Simulation summary

HSE06 gives CoO2H [Pnnm] a calculated smallest direct band-gap energy Eg,dir of 3.89 eV.
r2SCAN predicts that K2PtP2 [Cmcm] has a ΔEf of -0.43 eV per atom.
r2SCAN predicts that Li2P2S6 [C2/m] has an electronic part of the relative permittivity at the r²SCAN level of 4.66.
r2SCAN gives HfTaW6Mo [P-3m1] a V/N of 16.5 Å³/atom.